Compound  System  Method  Remark  Local s spin magnetization inside the PAW sphere [electrons]  Atomic p spin population (PAW sphere) [electrons]  n_d↑ − n_d↓ in the atom's PAW sphere [electrons]
InGaZnO4 (amorphous, quench rate = 270 K/ps)  In atom (neighbours O at 2.02, 2.09, 2.13, 2.24, 2.30 and 2.46 Å; nearest metal Ga at 2.98 Å; 3.12 Å from the defect) at interstitial H (charge 0; as H on metal; nearest metals Zn at 1.8 Å, Ga at 2.0 Å, Zn at 2.7 Å, In at 3.1 Å and Ga at 3.1 Å)  LAK on r2SCAN geometries  a learned potential made the glass; the structure isn't a minimum in HSE06; this form is never the stable one in HSE06  -0.001  -0.001  0.000